First-principles data

* a-Si3N4 with 4.3 NH2/nm² and 4.3 NH/nm², bis(cyclopentadienyl)dimethylhafnium adsorbed on a full inhibitor layer of butanal (bound by butanal → C4H8O*; 0.9 per nm²), cell footprint 1.16 nm²: rev-vdW-DF2//r²SCAN+rVV10 (remark: not checked against measurements; one patch of a glass that a learned potential made; the slab has a lower form) molecular adsorption energy (negative if bound) -0.77 eV
* self-trapped holes (peroxide, charge state +2) in amorphous In-Ga-O (In:Ga = 1:1), in a few-Å radius around an O site at the VB edge (original nearest neighbors Ga 1.85 Å, In 2.06 Å, In 2.16 Å), E_F at the CB edge, perfect film as reference: DD-PBE0 (remark: a learned potential made the glass; not checked against measurements, and a related check on crystals missed; one site in one model) ΔE_f (charge +2) 4.14 eV
* insertion channel of the gas-phase SiCl2 + ZnCl2 reaction leading to Zn(SiCl3)Cl: PW6B95-D3(BJ)//ωB97X-D3(BJ) heat of reaction ΔH at 298 K -142.2 kJ mol⁻¹
* amorphous phase of In-Ga-Zn-O with 1:3:2 cation stoichiometry, O atom (bonded to 2 In and 1 Ga; 3.81 Å from the defect) at an O vacancy holding one H (charge +1; as H on metal; the missing O was bonded to 1 In and 2 Ga; nearest metals Ga at 1.9 Å, Ga at 1.9 Å, In at 2.7 Å, Zn at 3.4 Å and In at 3.5 Å): HSE06 on r²SCAN geometries (remark: such values missed their lab check; a learned potential made the glass) electric quadrupole coupling constant C_Q of the O-17 nucleus 6.13 MHz
* the reaction CH3CH(CH2)NC(CH3)NC(CH2)CH2* → CH3C(N)NC(CH2)CH2* + CH3CHCH2* on Cu(111): rev-vdW-DF2 (remark: not checked against measurements) reaction energy E_rxn, non-interacting separate adsorbates 0.55 eV
* bare (-111) surface of the monoclinic polymorph of HfO2, ordered monolayer of the sulfonic acid C6H6O3S (R-SO3H → RSO3* + H*, R = phenyl, H* on a surface anion), 2.29 molecules/nm², 1 per cell: BEEF-vdW on rev-vdW-DF2 geometries (remark: not checked against measurements) grafting energy per molecule from the vapour onto the ungrafted surface (favourable when negative) -2.93 eV
* the gas-phase dissociative electron attachment e⁻ + AcOH → CH2C(O)OH⁻ + H, parent molecule: acetic acid: r²SCAN-D4//ωB97X-D3(BJ) (remark: not checked against measurements) thermochemical threshold E_th(0 K) 2.37 eV
* the gas-phase dissociation Ru(allyl)(CO)2⁺ → Ru(allyl)(CO) + CO⁺: ωB97M-V//ωB97X-D3(BJ) (remark: not checked against measurements) 0 K dissociation energy 8.89 eV
* amorphous phase of In-Ga-Zn-O with 2:2:1 cation stoichiometry, O atom (neighbours Ga at 1.88 Å (which has 4 O), Zn at 1.96 Å (4 O), In at 2.06 Å (6 O)), non-defective cell, melt-quench realization 4: r²SCAN ΔSCF (remark: not checked against measurements; a learned potential made the glass) E_B(O 1s) − ⟨E_B(O 1s, defect-free film)⟩ -0.77 eV
* wurtzite GaN with Sc on 8.33% of the cation sites, (0001) film at -1% biaxial strain, one quasi-random Ga44Sc4N48 cell, uniform polarization reversal through the layered hexagonal structure: LDA (remark: not checked against measurements) polarization switching barrier 569.9 meV per formula unit, E_reversed − E_initial (dopants fixed in place) -0.1 meV per formula unit
* gas-phase dissociation SrMe → Sr + CH3: B2GP-PLYP-D3(BJ)//ωB97X-D3(BJ) (remark: not checked against measurements) dissociation energy at 0 K 1.36 eV
* reactant complex of the gas-phase protolysis MoH2Cp2 + HCl → MoH2CpCl + CpH, spin-zero state: r²SCAN-D4//ωB97X-D3(BJ) (remark: not checked against measurements) ΔH_298 with respect to the isolated reactants -36.8 kJ mol⁻¹